Computed values

PtPdSr2Ge6 (space group Amm2) by optB88-vdW (remark: doubtful: it includes the strain energy of another functional's geometry) => E_form -0.6 eV per atom
Re2N (space group P63/mmc) by PET-OMat-S (machine-learned potential) => E_form 0.0 eV per atom; vs observed: Re2N (phase not stated): formation enthalpy 4.1 kJ/mol (298 K)
ordered WRu3Al1.5Ga0.5 (space group I4mm) by r²SCAN => E_form -0.5 eV per atom
PbSnSi2O8 (space group C2/m) by r²SCAN => E_form -2.0 eV per atom
GaPdRh2 (space group I4/mmm) by r2SCAN+D3(BJ) => E_form -0.3 eV per atom
ordered Sc0.25In0.5Al0.25N (space group R-3m) by OFR2 => E_form -0.8 eV per atom
In6AlAs7 (space group R3m) by PET-OMat-S (machine-learned potential) => E_form -0.3 eV per atom
NaCl2F (space group P4/mmm) by LAK => E_form -1.5 eV per atom
ordered Cd0.25Zn0.75Se (space group P-4m2) by r²SCAN => E_form -0.8 eV per atom
ordered Mg0.25Cd0.75S (space group P-43m) by WC => E_form -0.9 eV per atom
Ga2Te5 (space group C2/m) by rVV10 => E_form -0.2 eV per atom
CuZrY (space group P4/nmm) by HSE => E_form -0.1 eV per atom